NaYCl4 in #2 | r²SCAN+rVV10 | formation energy -2.52 eV per atom
GeS2 (germanium disulfide) in #72 | evGW0 | theoretical band gap 3.86 eV [expt.: GeS2 (amorphous): optical gap = 3.2 eV (298 K, approximate)]